1. Ag₂GeSeTe₂ [Cmc2₁]: HSEsol calculated direct gap E_g,dir 0.744 eV, directionally averaged hole effective mass (harmonic mean) 0.618 m0